DFT results

Task: estimate the DFT-r2SCAN result for an H atom (of a hydroxyl; nearest O at 0.989 and 1.79 Å; its O has Ga at 1.86 Å (which has 4 O), In at 2.32 Å (4 O)) at interstitial H (charge -1; as a hydroxyl; nearest metals Ga at 2.4 Å, In at 2.6 Å, Ga at 2.7 Å, Ga at 2.9 Å and Ga at 2.9 Å) in a-In-Ga-O (cation ratio In:Ga = 1:5) (remark: such values missed their lab check, which had only other elements; a learned potential made the glass; metals trap two of the electrons, and in HSE06 such forms are almost never as stable as charge +1).
Answer: quadrupole coupling C_Q of ²H 0.220 MHz and field-gradient asymmetry η 0.12